DFT results

| Formula | Symmetry | System | Method | Remark | Result |
|---|---|---|---|---|---|
| ZrReS$_{4}$ | - | $\mathrm{Re_{Zr}}^{0}$ in a sheet, supercell size: 36 atoms, reference: pure elements | rev-vdW-DF2 | doubtful: it includes the strain energy of another functional's geometry | defect formation energy 1.9 eV |
| Ti$_{4}$TaRu$_{3}$Cu$_{2}$(11$\bar{2}$0) slab | R3m | 4.3 Å slab | HSE06 | doubtful: it includes the strain energy of another functional's geometry | E$_{surf}$ 2.2 J/m^2 |
| Ti$_{8}$C$_{4}$N$_{3}$O | R$\bar{3}$m | $\mathrm{V_{Ti}}^{0}$ (next to 3 C, 2 N and 1 O), supercell size: 32 atoms | LDA | - | D(E) averaged from about 0.4 eV below to about 0.4 eV above E$_{F}$ 0.287 states/eV per atom |
| CoCuAl$_{5}$(11$\bar{2}$0) slab | R3m | 7.0 Å slab | PBEsol | - | vacuum work function 4.2 eV |
| Ruddlesden-Popper Ba$_{2}$ZrO$_{4}$ | I4/mmm | - | ωB97X | - | calculated band gap 9.8 eV |
| SrHfPt | P4/nmm | Sc substituting for Hf, 1 in 8 | PBEsol | - | D(E) averaged from about 0.4 eV below to about 0.4 eV above E$_{F}$ 0.917 states/eV per atom |
| Pt$_{3}$TiNi$_{2}$Al$_{9}$ | R3 | - | LDA | - | formation energy -0.6 eV per atom |
| In2AlN3 | P3m1 | - | HSE06 | - | calculated maximum bandgap in the neighbourhood of the Fermi energy 1.395 eV; calculated energy gap between occupied and unoccupied states 1.395 eV |
| W$_{3}$Mo$_{3}$Ru$_{7}$ | R3m | $\mathrm{V_{Ru}}^{0}$ (next to 3 Mo, 5 Ru and 4 W), supercell size: 52 atoms | HSE06 | - | D(E) averaged from about 0.4 eV below to about 0.4 eV above E$_{F}$ 0.719 states/eV per atom |
| La$_{3}$RuTe | C2/m | - | r²SCAN+rVV10+SOC | doubtful: the cells may differ in a second way, such as a distortion that only some of them made, so their differences needn't come from the stated change | D(E) averaged from about 0.4 eV below to about 0.4 eV above E$_{F}$ 0.668 states/eV per atom |
| HfCoSi | P4/nmm | Cu substituting for Co, 1 in 8 | TM | - | D(E) averaged from about 0.4 eV below to about 0.4 eV above E$_{F}$ 0.619 states/eV per atom |
| Hf$_{4}$SnSe$_{9}$Te | Cm | $\mathrm{V_{Se}}^{0}$ (site 9 of 9), supercell size: 30 atoms, reference: pure elements | r²SCAN+rVV10 | doubtful: it includes the strain energy of another functional's geometry | defect formation energy 3.4 eV |
| Ni$_{5}$SiAs | P4/mmm | - | vdW-DF3-opt2 | - | D(E) averaged from about 0.4 eV below to about 0.4 eV above E$_{F}$ 0.534 states/eV per atom |
| post-perovskite NaZnF$_{3}$ | Cmcm | $\mathrm{Zn_{Na}}^{0}$, supercell size: 30 atoms | HSE06 | - | calculated maximum bandgap in the neighbourhood of the Fermi energy 4.565 eV; calculated energy gap between occupied and unoccupied states 0.480 eV; total magnetic moment per cell 1 Bohr magnetons; maximum spin magnetic moment on a single atom 0.392 Bohr magnetons |
| Co$_{2}$Pt$_{4}$Ni$_{3}$ | C2/m | - | PBEsol | - | D(E) averaged from about 0.4 eV below to about 0.4 eV above E$_{F}$ 1.292 states/eV per atom; electron spin polarization in an energy window around E$_{F}$ -46.43 %; maximum spin magnetic moment on a single atom 1.892 Bohr magnetons |
| Ti$_{2}$BN | Cmcm | $\mathrm{V_{N}}^{0}$, supercell size: 32 atoms | PBEsol | - | D(E) averaged from about 0.4 eV below to about 0.4 eV above E$_{F}$ 0.416 states/eV per atom |